Calculated properties

Within WC+SOC, LaNi2Mg (R-3m) is found to have an average DOS within approximately ±0.2 eV of the Fermi level of 0.651 states/eV per atom and a mean Fermi velocity ⟨vF⟩ of 3.382 10⁵ m/s.

tetragonal InSc₂Zr (P4/mmm, no. 123) was studied in DFT-LDA, where its average DOS within approximately ±0.2 eV of the Fermi level equals 1.017 states/eV per atom and its mean Fermi velocity ⟨vF⟩ equals 2.787 10⁵ m/s.

Within GLLB-SC, cubic HfRuAl₂ (F4̄3m, no. 216) (remark: doubtful) is found to have a conduction-band effective mass of 0.34 m0.

Within r2SCAN meta-GGA, Ba2IrBiO6 (P-1) (remark: doubtful) is found to have a cell volume per atom of 15.3 Å3/atom.

In2AlN3 (P3m1) (-1.5% uniaxial strain along [0001]) was studied in PBEsol on HSE06 bands + SOC, where its isotropic average of the electron mobility at T = 300 K equals 1729 cm²/(V s), its electron mobility along the stress direction at 300 K equals 1748 cm²/(V s), its average μe perpendicular to the stress direction at T = 300 K equals 1720 cm²/(V s), its hole mobility μh at 300 K (averaged over directions) equals 60.62 cm²/(V s), its longitudinal hole mobility μh (along the stress, T = 300 K) equals 17.80 cm²/(V s) and its 300 K mobility of holes averaged over directions perpendicular to the stress equals 82.03 cm²/(V s).

Within r2SCAN meta-GGA, tetragonal PdCuGa₄ (P4/mmm, no. 123) is found to have a ρab (phonon-limited, 300 K) of 9.856 μΩ-cm, a ρc (phonon-limited, 300 K) of 11.63 μΩ-cm, an e-ph coupling constant of 0.564 and a conduction-electron mean free path at 300 K of 9.082 nm.

tetragonal Mo₂Ge (P4/nmm, no. 129) was studied in r2SCAN meta-GGA, where its cell volume per atom equals 15.6 Å3/atom.

tetragonal Hf₃Cu₂Zn (P4/mmm, no. 123) was studied in r2SCAN meta-GGA, where its heat of formation equals -0.14 eV per atom.